First-principles data

| Crystal | Symmetry | Theory | Computed band gap [eV] |
|---|---|---|---|
| CaCl$_4$NaTl | Imma, orthorhombic | HSE06 | 5.2 |
| Rb2Pa2PuSe6 | C2/m | HSE06 | 0.5 |
| AlFe$_2$Rh$_5$ | Pbam, orthorhombic | r2SCAN | 0.0 |
| F$_4$KNaRb | Cmc2$_1$, orthorhombic | HSE06 | 2.2 |
| YBr3 | R-3 | HSE06 | 5.0 |
| Co$_6$MgO$_{16}$Zn$_4$ | Cm, monoclinic | HSE06 | 0.8 |
| FH$_2$Na$_3$ | C2/c, monoclinic | HSE06 | 5.2 |
| Ag2B4O7 | P-1 | HSE06 | 4.0 |